Calculated properties

LAK on r²SCAN geometries predicts that an O atom (bonded to 2 Ga and 1 Zn; 3.69 Å from the defect) at interstitial H (charge -1; as a hydroxyl; nearest metals Ga at 2.6 Å, Zn at 2.6 Å, Zn at 2.7 Å, In at 3.0 Å and Ga at 3.2 Å) in am-InGaZnO₄ (remark: such values missed their lab check; a learned potential made the glass; it may ionize in a larger cell; metals trap two of the electrons, and in HSE06 such forms are almost never as stable as charge +1; includes a lasting rearrangement of the glass) has a ¹⁷O quadrupolar coupling constant C_Q of 4.57 MHz.